| compound | symmetry | theory | alloy formation enthalpy from the Cm parent compounds InAl4Sb5 and InAl4P5 [meV per atom] |
|---|---|---|---|
| InAl4SbP4 | Cm | r²SCAN+SOC | 38.92 |
| InAl4Sb4P | Cm | r²SCAN+SOC | 28.11 |